Simulation summary

Crystal, Symmetry, Theory, Computed band gap [eV]
TiNbGe, I4/mmm, HSE06 hybrid DFT, 0.00